{"compound": "3-atom Pt nucleus on a substrate-free MoS2 monolayer with one S vacancy for every 16 top S sites", "system": "minimum-energy surface-parallel geometry", "method": "r²SCAN+rVV10", "smallest Pt-Pt separation within the cluster [angstrom]": 2.53, "d_min to surface S [angstrom]": 2.35, "cluster charge by Bader (QTAIM) partitioning [e]": -0.20, "cluster net spin magnetic moment from Hirshfeld analysis [μ_B]": 0.0, "metal–support adhesion energy of the whole cluster, with the free cluster held in its adsorbed shape (positive if bound) [eV]": 6.62}
{"compound": "zinc-blende InP", "space_group": "F-43m", "system": "Mo on In's site", "method": "r²SCAN+rVV10 with HSE06 band edges", "highest thermodynamically stable charge state [e]": 1}
{"compound": "Ru", "space_group": "P63/mmc", "system": "P trapped at a vacancy, P next to 12 Ru", "method": "r2SCAN meta-GGA", "minimum P-Ru distance [angstrom]": 2.63, "off-centre distance of phosphorus from the closest ideal ruthenium site (vacated) [angstrom]": 0.00}
{"compound": "Ce-substituted Pca2₁ ZrO2, 6.25% of cation sites", "system": "lattice-matched to the polar phase's (111) plane under +3% biaxial strain, own minimum-energy orientation, cation disorder from a single Zr30Ce2O64 SQS", "method": "HSE06 on r²SCAN+rVV10 geometries", "remark": "not checked against measurements", "calculated energy gap (counting any defect levels) [eV]": 3.90}
{"compound": "Mg-substituted m-phase ZrO2 (P21/c) with a Mg cation fraction of 3.12% and a compensating O-vacancy fraction of 1.56%", "system": "lattice-matched to the polar phase's (111) plane under 0% biaxial strain, own minimum-energy orientation, cation disorder from a single Zr31MgO63 SQS", "method": "r²SCAN+rVV10", "remark": "the monoclinic phase is strongly distorted", "average volume per cation [Å^3]": 35.40, "average in-plane normal stress, (σ_1 + σ_2)/2, tension positive [GPa]": 3.4}
{"compound": "dissociative electron attachment to gas-phase ZrF2(OH) yielding F⁻ and ZrF(OH)", "method": "PBE0-D3(BJ)//ωB97X-D3(BJ)", "remark": "not checked against measurements; a ground state's spin is unsure", "0 K thermochemical threshold energy [eV]": 3.57}
{"compound": "clean Si(100)-p(2×2) surface with asymmetric dimers", "system": "C atom (in CH3; bonded to 3 H, and to Si of the surface) of reacted BMe3 (split into C2H6B (on Si) and CH3 (on Si)), coverage 0.85 × 10¹⁴ cm⁻²", "method": "PBEsol ΔSCF on r²SCAN+rVV10 geometries", "remark": "its lab check passed, but had no case like this; other products may be lower", "C 1s binding energy (referenced to the vacuum level of the adsorbate-free surface, calibrated to one measured line) [eV]": 288.89}
{"compound": "SiH4 adsorbed on bare zinc-blende ZnS(110)", "system": "intact molecule, surface coverage 0.82 nm^-2", "method": "RPBE-D3//r²SCAN+rVV10", "remark": "the same calculation in r2SCAN+rVV10 missed its lab check", "adsorption energy, negative when adsorption is favourable [eV]": -0.35}